ordered TaW1.5Mo1.5 (Pmm2), Nb_Mo (next to 4 Mo, 2 Ta and 2 W), site fraction 1/12 by DFT-HSE06 => substitution energy E_sub -0.05 eV